DFT results

Calculations on SiCl2 adsorbate on a bare m-HfO2(-111) slab (molecularly adsorbed at 0.76 per nm²) with ωB97M-V//r²SCAN+rVV10 (remark: not checked against measurements; a bond of the surface opens) yield an E_ad (negative values indicate attraction to the surface) of -1.12 eV. Calculations on the etch step HF(g) → F (on 1 Si) + H (on 1 N) (HF splitting its H-F bond, starting over Si and N) on β-Si3N4 (0001), clean surface (A = 1.50 nm² per surface cell) with RPBE//r²SCAN+rVV10 (remark: not checked against measurements; the surface is metastable, as it has a lower form) yield an E(product) − E(separated reactants) of -3.05 eV and an energy of reaction ΔE_r for the same dissociation to the most energetically favorable product found (referenced to separated reactants, bonding not necessarily as written) of -3.51 eV. Calculations on an adlayer of CH on Ni/Si-terminated NiSi(111) (1.16 nm² cell) with rev-vdW-DF2 (remark: the surface itself rearranges; lies above a mixture of thinner and denser layers in rev-vdW-DF2) yield an electron work function at a surface coverage of 8.6 nm⁻² of 3.91 eV and an adsorbate Bader charge, averaged over the adlayer, at 8.6 adsorbates/nm² of -1.70 e. Calculations on an O atom (bonded to 1 In and 2 Ga; 3.64 Å from the defect) at interstitial H (charge +1; as a hydroxyl; nearest metals Zn at 2.6 Å, In at 2.6 Å, In at 2.8 Å, Zn at 2.8 Å and Ga at 3.0 Å) in amorphous phase of In-Ga-Zn-O with 1:1:2 cation stoichiometry with r2SCAN meta-GGA (remark: not checked against measurements; a learned potential made the glass; without the cell's charged background, about 0.2 eV higher per unit of positive charge; with the core hole its sign may differ) yield an O 1s XPS binding energy shift (initial-state approximation) referenced to the mean of all O sites in the defect-free film of -0.13 eV and a ΔE_B(O 1s, initial state) with respect to the same site in the defect-free cell of -0.04 eV. With harmonic transition-state theory on r²SCAN+rVV10//rev-vdW-DF2, we obtain for the reaction SiIN(CH3)2* → SiN(CH3)2* + I* on Si-terminated ZrSi2(021) (axes c < a < b) (remark: the same calculation in rev-vdW-DF2 missed its lab check on barriers) a log10 of the forward rate constant in s⁻¹ at 200 °C of 10.0, a log10 of the forward rate constant in s⁻¹ at 300 °C of 10.4, a log10 of the forward rate constant in s⁻¹ at 400 °C of 10.7 and a log10(k_rev/s⁻¹) at 300 °C, per site at unit coverages of 1.7. With transition-state theory on rev-vdW-DF2//r²SCAN+rVV10, we obtain for the reaction Hf(NMe2)4 → C8H23HfN4* + H* (by C-H scission; Hf(NMe2)4 = tetrakis(dimethylamido)hafnium) at a full inhibitor layer of pyridine (bound by pyridine → C5H4N* + ½ H2; 4.7 per nm²), less one molecule per cell, on clean Cu(111) (1.48 nm² surface unit cell, gas-phase pressure of 10 Pa) (remark: not checked against measurements; a product has no bond to the surface, and might desorb; assumes that the H is carried off; from a constrained structure, not a true saddle; with estimated vibrations) a log10 of the net rate per site in s⁻¹ at 150 °C, ignoring competing reactions of -14.0, a log10 of the net rate per site in s⁻¹ at 250 °C, ignoring competing reactions of -12.4 and a log10 of the net rate per site in s⁻¹ at 350 °C, ignoring competing reactions of -11.3. With PBE0-D3(BJ) on r²SCAN+rVV10 geometries, we obtain for the reaction Si-O + H2O → Si-OH + H-O of one molecule with one Si-O bond in densified vitreous SiO2 (site selected as typical, Si–O distance 1.61 Å, first shell of 4 O for the attacked Si and 2 Si for the leaving O, Si–O–Si = 143°) (remark: the same calculation in r2SCAN+rVV10 missed its lab check on reaction energies; the glass is a bond-switching model) a net reaction energy E_rxn (reference: molecule in vacuum and empty glass matrix, negative values favorable) of 1.00 eV. With r2SCAN meta-GGA, we obtain for wz-GaN:Ca,Zr with 4.17% Ca and 4.17% Zr as percentages of all cation sites (stress-free, Ga44Ca2Zr2N48 SQS supercell, one configuration) (remark: not checked against measurements) a lattice constant a of 3.228 Å and a lattice constant c of 5.215 Å. Calculations on an interstitial N2 molecule in amorphous In-Ga-Zn oxide (In:Ga:Zn = 2:3:1) (void-adjacent site where it sits as molecular N2 in charge state 0, neither N bonded to a metal, E_F at the CBM, relative to N2 gas) with HSE06 (relaxed in HSE06) (remark: a learned potential made the glass; not checked against measurements; without dispersion; one site in one model) yield a ΔE_f (charge 0) of 1.43 eV. Calculations on Rh_{Co} in CoSi [P213] with RPBE (remark: not checked against measurements) yield a formation energy relative to the most stable Rh site in the extreme Co-rich limit, where a native defect has zero formation energy of 0.00 eV, a formation energy relative to the most stable Rh site in the extreme Si-rich limit, where a native defect has zero formation energy of 0.00 eV and an E_f − E_f,min for Rh sites at mid-range chemical potentials of 0.00 eV. With RPBE//rev-vdW-DF2, we obtain for SiHSiH on Mo(321) (remark: the same calculation in rev-vdW-DF2 missed its lab check) a formation energy referenced to gas-phase SiH4 and H2 of -2.82 eV. With ωB97X-D3(BJ), we obtain for gaseous SnH3(OMe)⁻ (doublet, anion of: trihydrido(methoxo)tin) (remark: the ion is at best metastable) a largest hydrogen–tin–oxygen bond angle of 166 °. Calculations on a surface Ir atom (bonded to 9 Ir, and to N of the adsorbate; 1.1 Å below the adsorbate-free surface's top heavy atom) beside intact adsorbed trisilylamine on Ir(111), with a quarter layer of O in fcc hollows (2×2) (coverage 0.98 per nm²) with PBEsol ΔSCF on r²SCAN+rVV10 geometries (remark: its lab check passed, but had no case like this; at best metastable, as a reacted form is lower) yield an Ir 4f7/2 BE (vs. E_F, one-point calibration to experiment) of 60.36 eV and a binding energy offset of the iridium 4f7/2 photoemission peak from the substrate's own peak of -0.44 eV. Calculations on the gas-phase dissociative electron attachment e⁻ + SiMe2(NMe2) → SiMe(NMe2) + CH3⁻ with CCSD(T)//ωB97X-D3(BJ) (remark: not checked against measurements) yield a thermochemical threshold at 0 K of 1.93 eV. Calculations on the O interstitial at the Σ5 (210)[001] symmetric tilt GB of CsCl-structured NiAl (solute coverage 5.45 atoms/nm²) with r2SCAN meta-GGA (remark: the solute changed the boundary's structure) yield a closest O-Al approach of 1.83 Å, a closest O-Ni approach of 1.99 Å, a Bader charge on the oxygen solute of -1.74 e and a change in grain boundary normal expansion with respect to the clean boundary of 0.41 Å. With r²SCAN + spin-orbit coupling + Boltzmann transport with a constant mean free path, we obtain for HgZr3 [Pm-3n] (r2SCAN lattice parameters and atomic positions) (remark: not checked against measurements) a three-axis average of the transverse orbital MR at a field-mean free path product of 100 T nm of 1.7 %, a three-axis average of the transverse orbital MR at a field-mean free path product of 1000 T nm of 44 %, a longitudinal orbital magnetoresistance Δρ/ρ at Bℓ = 100 T nm, averaged over three axes of 0.88 % and a longitudinal orbital magnetoresistance Δρ/ρ at Bℓ = 1000 T nm, averaged over three axes of 22 %. With r²SCAN with HSE06 band edges, we obtain for Y on Zn's site in ZnInGaO4 [R3m] (with the pure elements as reservoirs) (remark: not checked against measurements) an E_form (E_F at midgap) of -5.50 eV and a favored charge state for the Fermi level at the gap center of 1 e. Calculations on the aqueous cleavage of the Si-O bond of Si(CH3)3-OSiH3 (a cluster model of a low-k organosilicate) by water (helped by HF) (3 further explicit waters, etchant at 1 mol/L, direct path with no adduct) with LC-ωPBE-D3(BJ)/SMD//B3LYP-D4 (remark: this method missed its lab check) yield a Gibbs free energy of activation ΔG‡ at 25 °C for the greatest climb from the reactants or any previously reached minimum of 109.7 kJ/mol and a lg(k/s⁻¹) per bond from Eyring theory at 25 °C and c(etchant) = 1 mol/L of -6.4. With r2SCAN meta-GGA, we obtain for an O atom (bonded to 1 In and 2 Ga; 2.67 Å from the defect) at an O vacancy holding one H (charge +1; as H on metal; the missing O was bonded to 1 In and 3 Ga; nearest metals Ga at 1.6 Å, Ga at 2.3 Å, In at 2.4 Å, Ga at 2.5 Å and Ga at 3.1 Å) in amorphous phase of In-Ga-Zn-O with 1:3:2 cation stoichiometry (remark: such values missed their lab check; a learned potential made the glass) a C_Q(¹⁷O) of 5.13 MHz and an asymmetry parameter η of the electric field gradient tensor of 0.18. With CCSD(T)//PBE0-D3(BJ), we obtain for the gas-phase reaction TiCp(OMe)3 + HF → TiF(OMe)3 + CpH (remark: not checked against measurements) a reaction enthalpy ΔH_r at T = 298 K of -34.4 kJ/mol. With rev-vdW-DF2, we obtain for the reaction Ru(cod)(CO)3* → Ru(cod)(CO)2* + CO* on Ru(0001) (cod: 1,5-cyclooctadiene) (remark: this method puts whole depositions too far uphill; a ligand is bound by another atom than usual) a reaction energy for separately adsorbed reactants and products of -0.42 eV. With r2SCAN meta-GGA, we obtain for Fe_{Hf} in ordered Hf0.5Zr0.5O2 [Pc] (alloy with ordered site occupancies, energetically preferred defect structure taken separately for each charge) (remark: the supercell may bias an open shell's anisotropy; not checked against measurements) a linear strain dependence of the formation energy under in-plane biaxial tension on (001), defect charge -1, Fermi level pinned at the valence band edge of 24 meV/% and a strain sensitivity of the charged-state formation energy at the VBM, q = -1, uniaxial tensile stress along [100], signed per unit tensile strain of 16 meV/%. Calculations on BH2⁻(g) → BH(g) + H⁻(g) with ωB97M-V//ωB97X-D3(BJ) (remark: not checked against measurements; a ground state's spin is unsure) yield a ΔE_diss(0 K) of 2.97 eV. Calculations on the reaction HfCl4 → HfCl3* + Cl* at a full inhibitor layer of acetic acid (bound by AcOH + OH* → C2H3O2* + H2O; 5.7 per nm²) on wurtzite CoO(0001) with 5.7 bridging OH per nm² (a model of cobalt's native oxide) (1.40 nm² cell) with r²SCAN+rVV10 (remark: an unconfirmed saddle) yield a Bader atomic charge of the O atom taking part in the reaction, at the transition state of -1.28 e, a Bader atomic charge of the Co atom taking part in the reaction, at the transition state of 1.32 e, a Bader atomic charge of the Hf atom taking part in the reaction, at the transition state of 2.56 e and a Bader atomic charge of the Cl atom taking part in the reaction, at the transition state of -0.68 e.